Computed values

cobalt aluminide (Pm-3m, No. 221), uniaxial deformation normal to the (111) planes, Poisson effect suppressed
functional: DFT-r2SCAN
remark: run without spin, though a magnetic state lies lower at the highest stress
smallest aluminum–aluminum separation at maximum stress between atoms that were neighbours at zero strain: 3.09 angstrom
longest Al–Al bond length at peak stress (bonds as defined in the unstrained crystal): 3.09 angstrom